formula, symmetry, case, method, energy relative to the Pmmm phase [meV per atom]
CsPbI2Br, Pmmm, started as P21/m, LDA, -0.13
Mg3ZnO4, Cmmm, -, PBE+D3, 0.01